an O vacancy near the interface of amorphous La2O3 on amorphous HfO2, 1.2 Å into the amorphous HfO2 from interface 2, at a site bonded to 3 Hf + 1 La | HSE06 (remark: one site in one model; a metastable level; the glass itself may hold the carrier; this method missed its lab check; includes rebonding) | vertical CTL (+1 → 0) referenced to the VBM of a-La2O3: 4.77 eV | E_relax after vertical transition (+1 → 0): 0.91 eV | vertical CTL (0 → +1) referenced to the VBM of a-La2O3: 2.67 eV | E_relax after vertical transition (0 → +1): 1.19 eV | configuration coordinate displacement ΔQ for the +1/0 transition: 17.3 amu^½ Å
near-interface oxygen vacancy in a-La2O3/a-SiO2, d = 6.0 Å from interface 1 into a-SiO2, local coordination 2 × Si | HSE06 (remark: one site in one model; one charge is only metastable; this method missed its lab check; includes rebonding) | vertical CTL (-1 → 0) referenced to the VBM of a-La2O3: 1.91 eV | E_relax after vertical transition (-1 → 0): 4.38 eV | configuration coordinate displacement ΔQ for the 0/-1 transition: 13.7 amu^½ Å